Calculated properties

| Compound | Space group | System | Functional | Remark | Result |
|---|---|---|---|---|---|
| amorphous indium gallium zinc oxide with an atomic ratio of In:Ga:Zn = 2:1:3 | - | H atom (neighbours Zn at 1.62 Å (which has 3 O), In at 1.84 Å (4 O); nearest O at 2.44 and 2.70 Å) at an O vacancy with one H 2.9 Å away (charge 0; as H on metal; the missing O was bonded to 3 In; the metals nearest to the vacant site are In at 2.1 Å, In at 2.5 Å, In at 2.6 Å, Ga at 2.7 Å and Ga at 3.1 Å) | HSE06 on r²SCAN geometries | a learned potential made the glass; the structure isn't a minimum in HSE06; it may ionize in a larger cell; this form is never the stable one in HSE06 | atomic s spin population ρ$_{s}$ in the PAW sphere 0.007 electrons |
| TaB2 | P6/mmm | Cd on Ta's site | PBEsol on r²SCAN geometries | not checked against measurements | dissolution energy of Cd with elemental bulk Cd and Ta as reference states 4.60 eV |